{"formula": "Hf2VS4Te2", "case": "neutral V-on-Te antisite in a sheet, 27-atom cell", "xc": "r2SCAN+D3(BJ)", "remark": "doubtful", "electron work function [eV]": 5.11}
{"formula": "La5Se4S", "sg": "I4/mmm, tetragonal", "case": "(110) facet, film thickness 6.0 Å", "xc": "DFT (r2SCAN)", "electron work function [eV]": 2.57}